Crystal; Space group; Theory; Atomic volume [Å³/atom]
HfMoSe2Te2; P3m1; r²SCAN+rVV10; 25.3
Al2BCHf4; P-3m1; PBEsol; 16.9